Task: estimate the LDA result for perovskite-phase SrTiO3 with Ba occupying 4 of the Sr sites in 8 formula units (one quasi-random cell, (111) film at +2% biaxial strain, space group Cc) (remark: not checked against measurements; for one orientation of the dopants).
Answer: deformation energy vs. the unstressed lattice 49.2 meV per formula unit and mean biaxial stress (negative if compressive) 6.3 GPa

Q: What does r²SCAN+rVV10 give for a rutile TiO2 supercell (16 formula units) containing 1 oxygen vacancy and 2 Al substituting for Ti (lowest arrangement found, (110) film at 0% biaxial strain, space group Fmm2) (remark: not checked against measurements; for one orientation of the dopants)?
A: The deformation energy vs. the unstressed lattice is 0.0 meV per formula unit and the mean biaxial stress (negative if compressive) is 0.0 GPa.

Task: estimate the LDA result for anatase TiO2 ((100) film at +0.5% biaxial strain, space group Imma) (remark: not checked against measurements).
Answer: deformation energy vs. the unstressed lattice 1.7 meV per formula unit and mean biaxial stress (negative if compressive) 1.6 GPa

Task: estimate the LDA result for perovskite-phase SrTiO3 with Ba occupying 1 of the Sr sites in 4 formula units (film with +2% biaxial strain in the (001) plane, Pm symmetry) (remark: not checked against measurements; functionals give different space groups; for one orientation of the dopants).
Answer: deformation energy vs. the unstressed lattice 36.9 meV per formula unit and mean biaxial stress (negative if compressive) 4.7 GPa

Q: What does PBEsol give for perovskite-structured LaAlO3 (coherently strained (111) film, biaxial ε∥ = -2%, C2/m symmetry) (remark: not checked against measurements)?
A: The deformation energy vs. the unstressed lattice is 59.0 meV per formula unit and the mean biaxial stress (negative if compressive) is -9.4 GPa.

Task: estimate the PBEsol result for perovskite CaHfO3 ((110) film at 0% biaxial strain, space group P-1) (remark: not checked against measurements).
Answer: deformation energy vs. the unstressed lattice 9.5 meV per formula unit and mean biaxial stress (negative if compressive) -0.3 GPa

Q: What does r²SCAN+rVV10 give for rutile TiO2 with 2 La for Ti and 1 O vacancy in 8 formula units (lowest arrangement found, (110) film clamped to the lattice of SnO2, space group P1) (remark: not checked against measurements; the rutile cell is probably only metastable; the rutile cell is partly reconstructed; for one orientation of the dopants)?
A: The deformation energy vs. the unstressed lattice is 76.8 meV per formula unit, the mean biaxial stress (negative if compressive) is -4.7 GPa, the in-plane lattice-mismatch strain via basal parameter a (negative if compressive) is -4.84 % and the in-plane lattice-mismatch strain via c (negative if compressive) is 3.64 %.

Q: What does PBEsol give for perovskite BaTiO3 ((001) film at 0% biaxial strain, space group R3m) (remark: not checked against measurements)?
A: The deformation energy vs. the unstressed lattice is 0.2 meV per formula unit and the mean biaxial stress (negative if compressive) is 0.0 GPa.

Task: estimate the PBEsol result for rutile TiO2 ((101) film strained 50% of the way to the lattice of MoO2, space group P1) (remark: not checked against measurements).
Answer: deformation energy vs. the unstressed lattice 22.9 meV per formula unit, mean biaxial stress (negative if compressive) 5.6 GPa, in-plane lattice-mismatch strain via basal parameter a (negative if compressive) 2.75 % and in-plane lattice-mismatch strain via c (negative if compressive) -2.82 %

Task: estimate the r²SCAN+rVV10 result for perovskite-structured BaZrO3 ((001) film at +1% biaxial strain, space group Fmmm) (remark: not checked against measurements; its symmetry isn't settled).
Answer: deformation energy vs. the unstressed lattice 15.8 meV per formula unit and mean biaxial stress (negative if compressive) 3.4 GPa

Q: What does LDA give for perovskite KTaO3 ((001) film at -1% biaxial strain, space group P4mm) (remark: not checked against measurements)?
A: The deformation energy vs. the unstressed lattice is 21.8 meV per formula unit and the mean biaxial stress (negative if compressive) is -5.7 GPa.

Q: What does LDA give for perovskite-phase SrTiO3 with La occupying 1 of the Sr sites and Al occupying 1 of the Ti sites in 4 formula units (lowest-energy arrangement considered, -2% biaxial epitaxial strain, (001) film, SG P2) (remark: not checked against measurements; for one orientation of the dopants)?
A: The deformation energy vs. the unstressed lattice is 32.1 meV per formula unit and the mean biaxial stress (negative if compressive) is -6.0 GPa.

Task: estimate the PBEsol result for perovskite BaSnO3 ((111) film at 0% biaxial strain, space group R-3c) (remark: not checked against measurements; its symmetry isn't settled).
Answer: deformation energy vs. the unstressed lattice 0.1 meV per formula unit and mean biaxial stress (negative if compressive) -0.2 GPa

Q: What does PBEsol give for rutile TiO2 with 1 Al for Ti and 1 Ta for Ti in 8 formula units (lowest arrangement found, (110) film clamped to the lattice of MoO2, space group Cm) (remark: not checked against measurements; for one orientation of the dopants)?
A: The deformation energy vs. the unstressed lattice is 170.5 meV per formula unit, the mean biaxial stress (negative if compressive) is -9.3 GPa, the in-plane lattice-mismatch strain via basal parameter a (negative if compressive) is 5.52 % and the in-plane lattice-mismatch strain via c (negative if compressive) is -5.96 %.

Task: estimate the PBEsol result for perovskite-structured SrSnO3 (coherently strained (001) film, biaxial ε∥ = -3%, I4/mcm symmetry) (remark: not checked against measurements; its symmetry isn't settled).
Answer: deformation energy vs. the unstressed lattice 101.7 meV per formula unit and mean biaxial stress (negative if compressive) -5.9 GPa

Task: estimate the PBEsol result for perovskite-structured SrTiO3 (Cc phase under +0.5% (111) epitaxial strain) (remark: not checked against measurements; its symmetry isn't settled).
Answer: deformation energy vs. the unstressed lattice 2.6 meV per formula unit and mean biaxial stress (negative if compressive) 1.5 GPa

Task: estimate the LDA result for perovskite-structured SrZrO3 (coherently strained (001) film, biaxial ε∥ = -1%, P21/m symmetry) (remark: not checked against measurements).
Answer: deformation energy vs. the unstressed lattice 12.6 meV per formula unit and mean biaxial stress (negative if compressive) -3.2 GPa

Task: estimate the PBEsol result for perovskite-phase SrTiO3 with Ca occupying 4 of the Sr sites in 8 formula units (one quasi-random cell, (001) film at +2% biaxial strain, space group Pm) (remark: not checked against measurements; the perovskite cell's tilts and polarity may come from its cation order; for one orientation of the dopants).
Answer: deformation energy vs. the unstressed lattice 24.9 meV per formula unit

Task: estimate the r²SCAN+rVV10 result for perovskite-phase SrTiO3 with Hf occupying 1 of the Ti sites in 4 formula units ((001)-oriented film under -3% biaxial strain, space group P4) (remark: not checked against measurements; for one orientation of the dopants).
Answer: deformation energy vs. the unstressed lattice 77.0 meV per formula unit and mean biaxial stress (negative if compressive) -8.5 GPa

Q: What does LDA give for a rutile TiO2 supercell (8 formula units) containing 1 oxygen vacancy and 2 Ga substituting for Ti (most stable candidate in the search, -2% biaxially strained (001) layer with monoclinic Cm symmetry) (remark: not checked against measurements)?
A: The deformation energy vs. the unstressed lattice is 24.9 meV per formula unit and the mean biaxial stress (negative if compressive) is -6.8 GPa.

Task: estimate the r²SCAN+rVV10 result for perovskite-structured CaTiO3 (P21/m film, (001) orientation, epitaxially clamped to LaNiO3) (remark: not checked against measurements).
Answer: deformation energy vs. the unstressed lattice 0.1 meV per formula unit, mean biaxial stress (negative if compressive) -0.1 GPa and ε_biaxial (positive in tension) -0.08 %

Q: What does PBEsol give for a rutile TiO2 supercell (16 formula units) containing 1 oxygen vacancy and 2 Al substituting for Ti (lowest arrangement found, (110) film strained 50% of the way to the lattice of RuO2, space group Cm) (remark: not checked against measurements; the rutile cell can't hold a distortion that may lower it; for one orientation of the dopants)?
A: The deformation energy vs. the unstressed lattice is 22.5 meV per formula unit, the mean biaxial stress (negative if compressive) is 3.0 GPa, the in-plane lattice-mismatch strain via basal parameter a (negative if compressive) is -1.24 % and the in-plane lattice-mismatch strain via c (negative if compressive) is 2.74 %.

Q: What does PBEsol give for perovskite-phase SrTiO3 with Ba occupying 1 of the Sr sites in 4 formula units ((001) film clamped to the lattice of LaNiO3, space group Cmm2) (remark: not checked against measurements; for one orientation of the dopants)?
A: The deformation energy vs. the unstressed lattice is 102.2 meV per formula unit, the mean biaxial stress (negative if compressive) is -8.9 GPa and the ε_biaxial (positive in tension) is -3.12 %.

Q: What does LDA give for perovskite-structured CaZrO3 ((110)-oriented film under -2% biaxial strain, Pnma phase) (remark: not checked against measurements)?
A: The deformation energy vs. the unstressed lattice is 20.1 meV per formula unit and the mean biaxial stress (negative if compressive) is -3.6 GPa.